Calculated properties

formula	space group	system	method	high-frequency dielectric constant used as input to AMSET
2H-MoSeS	P63mc	temperature: 300, bands: hse06, carriers: holes, doping: 19	perturbation theory (r²SCAN)	12.4
LiNbCl6	R-3	temperature: 300, bands: hse06, carriers: holes, doping: 19	perturbation theory (r²SCAN)	4.1